Simulation summary

r2SCAN gives tetragonal Ru2TiGe (space group P4/mmm) a bulk modulus of 244 GPa.
r2SCAN gives Sc3PdS (space group Cmcm) an average Bader charge of Sc of 1.43 e, an average Bader charge of Pd of -2.58 e and an average Bader charge of S of -1.73 e.